Calculated properties

Task: estimate the HSE06+D3(BJ) result for V2S5 (space group P21/m) (+0.5% biaxial strain in the (001) plane).
Answer: volume 19 Å³/atom

Task: estimate the MACE-MPA-0 (machine-learned potential) result for rhombohedral NaAgN<sub>2</sub>O<sub>6</sub> (space group R-3).
Answer: volume 14 Å³/atom

Task: estimate the HSE result for tetragonal SrCdIn<sub>2</sub>Ge (space group I4mm).
Answer: volume 27 Å³/atom

Task: estimate the MACE-MPA-0 (machine-learned potential) result for orthorhombic TaNb<sub>2</sub>Mo<sub>3</sub> (space group Cmmm).
Answer: volume 17 Å³/atom